Cu2InGaSe4 [I-4], +1% axial strain in the [110] direction by r2SCAN meta-GGA -> minimum optical phonon frequency ω_min at the Γ point (imaginary modes negative) 60.19 cm^-1
Ge2Sb2S2Te3 [R3m] by OFR2 -> hole effective mass (harmonic mean over directions) 0.348 m_0
La2Ru3Pt [R-3m], cell parameters taken from La2Ru3Co by SevenNet-l3i5 (machine-learned potential) (remark: without LO-TO splitting) -> highest Γ-point phonon frequency 215 cm^-1
InAsSSe3 [P1] by r2SCAN0 -> computed E_g (direct) 3.610 eV
Li3P [Pm-3n] by r2SCAN meta-GGA -> length of lattice vector a 4.740 angstrom, density 1.615 g cm⁻³, average nearest-neighbour interatomic distance 2.440 angstrom [lab value: Li3P (Na3As type, P63/mmc): density = 1.43 g/cm³ (298 K)]
Zn3Cd2In2S8 [F222], (001) in-plane biaxial strain of -2.4% by GGA-PBEsol (remark: without LO-TO splitting) -> highest Γ-point phonon frequency 335 cm^-1
PtPd2 [Cmcm], uniaxial [001] strain of -4.5%, laterally clamped by EAM (force field) -> E_strain 31.62 meV/atom, longitudinal stress in uniaxial tension (+) or compression (−) -15.93 GPa
InAl2As2P [P3m1] by MS2 -> average volume per atom 23.7 Å^3/atom
SiGe3O8 [P2/m] by GGA-PBEsol -> average volume per atom 9.0 Å^3/atom
Tl3BiSe4 [I4/mmm] by DFT-LDA (remark: without LO-TO splitting) -> highest Γ-point phonon frequency 128 cm^-1
Ga2Al2As3Sb [C2], (001) in-plane biaxial strain of -3% by optB86b-vdW -> computed bandgap energy 0.71 eV
SrCaMgPBi [Cmc21] by HSE06 hybrid DFT -> transverse acoustic velocity v_T in polycrystalline form 2.387 km/s, Debye temperature Θ_D from the average sound velocity 255.3 K
HfTaIn4 [P4/mmm], -1% biaxial strain in the (001) plane by rev-vdW-DF2 -> electronic DOS in a window of about ±0.2 eV centered on the Fermi energy 0.442 states/eV per atom, E_strain 2.467 meV/atom, average in-plane stress (tensile positive) -1.862 GPa
CaMgTe2 [Cmcm] by LMBJ -> conduction-band effective mass 0.75 m_0
BTeF [R3m] by mTASK (remark: doubtful) -> hole effective mass (harmonic mean over directions) 0.235 m_0
Ta2NbIr [Fm-3m] by GGA-PBEsol -> room-temperature resistivity 16.9 μΩ·cm
LiZrRhSn [F-43m] by DFT-LDA -> average volume per atom 16.1 Å^3/atom
HfSn3SSe7 [P3m1], (0001) in-plane biaxial strain of -2.4% by rVV10 -> average volume per atom 25.6 Å^3/atom
LiTcF6 [Fm-3m] by GGA-PBEsol (remark: without LO-TO splitting) -> highest Γ-point phonon frequency 680 cm^-1
Ti6HfNb2In3 [Cmmm], +1.2% biaxial strain in the (001) plane by DFT-LDA -> computed bandgap energy 0.00 eV
PtPd2Al [Fmmm] by vdW-DF-cx -> average volume per atom 14.5 Å^3/atom
Co3Ag2Cu [C2/m], cell parameters taken from Co3Ag2Al by PET-OMat-S (machine-learned potential) (remark: without LO-TO splitting) -> highest Γ-point phonon frequency 230 cm^-1
KGaC2O6 [R-3] by GGA-PBEsol -> elastic stiffness constant C33 61.29 GPa, elastic stiffness constant C44 20.33 GPa, Voigt-Reuss-Hill Poisson ratio ν_VRH 0.278, polycrystalline P-wave velocity 5.738 km/s, transverse acoustic velocity v_T in polycrystalline form 3.182 km/s, Debye temperature Θ_D from the average sound velocity 462.4 K
CaMg5Se6 [C2/m], (100) in-plane biaxial strain of +0.5% by r2SCAN meta-GGA -> E_strain 0.449 meV/atom, average in-plane stress (tensile positive) 0.664 GPa